{"compound": "diamond cubic Si", "space_group": "Fd-3m", "system": "N at an interstitial site (N_i), charge state q = 0, spin S = 1/2, defect density 1×10²⁰ cm⁻³, relaxation time approximation at 300 K", "method": "r2SCAN + T-matrix and Boltzmann transport", "remark": "this method missed its lab check; leaves out scattering by the defect's spin or reorientation", "frequency up to which the spectral thermal conductivity integrates to 50% of κ_lat [THz]": 1.7, "phonon MFP Λ at κ_cum/κ_L = 50% [nm]": 1600}
{"compound": "β-Ga2O3", "space_group": "C2/m", "system": "Ti on the Ga site (Ti_Ga), octahedral Ga site, +1 charge state, phonon-carrier scattering neglected, defect concentration 1×10²⁰ cm⁻³, 300 K, RTA", "method": "r2SCAN + T-matrix and Boltzmann transport", "remark": "this method missed its lab check on dopants that give free carriers; the defect's scattering is probably a little low; the change in the bonds probably reaches beyond the atoms calculated", "frequency up to which the spectral thermal conductivity integrates to 50% of κ_lat [THz]": 2.2, "phonon MFP Λ at κ_cum/κ_L = 50% [nm]": 83}
{"compound": "zinc-blende SiC", "system": "Ba on the C site (Ba_C), defect charge +4, conc. 1E20 cm-3, temp. 300 K, relaxation-time approx., w/o free-carrier scattering", "method": "HSE06 (partly with r2SCAN force constants) + T-matrix and Boltzmann transport", "remark": "the same calculation in r2SCAN missed its lab check on dopants that give free carriers; the defect's scattering is probably a little low; from a small supercell, whose images affect the defect strongly", "frequency up to which the spectral thermal conductivity integrates to 50% of κ_lat [THz]": 4.7, "phonon MFP Λ at κ_cum/κ_L = 50% [nm]": 230}
{"compound": "zinc-blende InP", "space_group": "F-43m", "system": "vacancy on P's site, charge +1, no free-carrier scattering, 1e20 defects/cm³, 300 K, relaxation-time approximation", "method": "r2SCAN + T-matrix and Boltzmann transport", "remark": "this method missed its lab check on dopants that give free carriers; the defect's scattering is probably a little low; a lower structure may have been missed; this charge state may not be the stable one", "frequency up to which the spectral thermal conductivity integrates to 50% of κ_lat [THz]": 0.74, "phonon MFP Λ at κ_cum/κ_L = 50% [nm]": 390}
{"compound": "zinc-blende GaP", "space_group": "F-43m", "system": "Sb on Ga's site, charge +2, no free-carrier scattering, 1e20 defects/cm³, 300 K, relaxation-time approximation", "method": "r2SCAN + T-matrix and Boltzmann transport", "remark": "this method missed its lab check on dopants that give free carriers; the defect's scattering is probably a little low", "frequency up to which the spectral thermal conductivity integrates to 50% of κ_lat [THz]": 1.7, "phonon MFP Λ at κ_cum/κ_L = 50% [nm]": 590}
{"compound": "diamond (C)", "system": "Fe at an interstitial site (Fe_i), RTA at 300 K, 1×10^20 uncharged defects per cm³, each with 2 unpaired electrons", "method": "r2SCAN + T-matrix and Boltzmann transport", "remark": "this method missed its lab check; leaves out scattering by the defect's spin or reorientation", "frequency up to which the spectral thermal conductivity integrates to 50% of κ_lat [THz]": 3.8, "phonon MFP Λ at κ_cum/κ_L = 50% [nm]": 1800}
{"compound": "wurtzite GaN", "system": "Ni on the Ga site (Ni_Ga), RTA at 300 K, 1×10^20 uncharged defects per cm³, each with 3 unpaired electrons", "method": "HSE06 (partly with r2SCAN force constants) + T-matrix and Boltzmann transport", "remark": "the same calculation in r2SCAN missed its lab check; leaves out scattering by the defect's spin or reorientation", "frequency up to which the spectral thermal conductivity integrates to 50% of κ_lat [THz]": 3.1, "phonon MFP Λ at κ_cum/κ_L = 50% [nm]": 470}
{"compound": "diamond-cubic Ge", "space_group": "Fd-3m", "system": "interstitial B, charge +1, no free-carrier scattering, 1e20 defects/cm³, 300 K, relaxation-time approximation", "method": "PBEsol (partly with r2SCAN force constants) + T-matrix and Boltzmann transport", "remark": "the same calculation in r2SCAN missed its lab check on dopants that give free carriers; from a small supercell, whose images affect the defect strongly; the host's gap nearly or wholly closes in this functional; the force constants are rough", "frequency up to which the spectral thermal conductivity integrates to 50% of κ_lat [THz]": 0.94, "phonon MFP Λ at κ_cum/κ_L = 50% [nm]": 1000}